DFT results

ωB97M-V/C-PCM//B3LYP-D4 gives the aqueous oxidation of the Si-Si bond of SiH2F-SiH3 (a cluster model of silicon) by H2SO5 (3 further explicit waters, etchant at 1 mol/L, its parts already together, multistep oxidation) (remark: this method missed its lab check; the change with temperature is unreliable) a log10 of the Eyring rate per bond in s⁻¹ (80 °C, 1 mol/L of preassociated etchant) of -3.9 and a log10 of the Eyring rate per bond in s⁻¹ (130 °C, 1 mol/L of preassociated etchant) of -2.8.
HSE06 (relaxed in HSE06) predicts that interstitial F in amorphous In-Ga-Zn oxide (In:Ga:Zn = 3:1:1) (at a site where it rests at charge -1 as a fluoride ion, with F bonded to In at 2.17 Å, In at 2.29 Å, In at 2.35 Å, Fermi level at the conduction band minimum, against ½F2) (remark: a learned potential made the glass; not checked against measurements; one site in one model) has a formation energy (charge -1) of -3.13 eV.
r2SCAN+rVV10 gives one H2O molecule in GeSe (amorphous) (at one cell's bottleneck, in a ring of 8 Ge and 6 Se atoms, centred 2.29 Å from the nearest atom of the undisturbed glass, closest contact O to Ge 2.09 Å, at the transition state) (remark: a learned potential made the glass; a lower path may be missing) a harmonic wavenumber of the guest with the glass held still (7th highest mode) of 330 cm-1 and a harmonic wavenumber of the guest with the glass held still (8th highest mode) of 260 cm-1.
HSE06 predicts that an adsorbed nickel atom on freestanding single-layer MoS$_2$ (2H phase) under a biaxial tensile strain of 4% (remark: such values missed their lab check) has a transition level above valence band (+1/0) of 0.66 eV, a transition level below conduction band (+1/0) of 0.63 eV and a transition level relative to the vacuum level (+1/0) of -5.49 eV.